Formula	Symmetry	Functional	Remark	net magnetic moment μ [μB per atom]
Zr3NbSe8	R-3m	r2SCAN+rVV10	-	0.00
MgCuAs	P4/nmm	r2SCAN	-	0.00
Zr2TiN3	Immm	r2SCAN	-	0.00
PdCrO4	Cmmm	r2SCAN	-	0.00
Ti7TaC8	Fm-3m	r2SCAN	-	0.00
CuSiO3	Pmma	r2SCAN+U	-	0.00
Ba2ZnSi2O7	P-42_1m	r2SCAN	-	0.00
AlTiTaO6	P4_2nm	r2SCAN	-	0.00
Fe3CoGa	Cm	r2SCAN	-	1.91
MnP-type PdSi	-	r2SCAN	-	0.00
rocksalt HoSe	-	r2SCAN+rVV10	4f moments left out	0.00
Sr2Bi2S5	Pnma	r2SCAN+rVV10	-	0.00
Li2NiGe2	I4_1/amd	r2SCAN	-	0.00
V2Cr2C3	C2/m	r2SCAN	-	0.00
GaAl2As3	Cc	r2SCAN	-	0.00
CaPtGe	P2_13	r2SCAN	-	0.00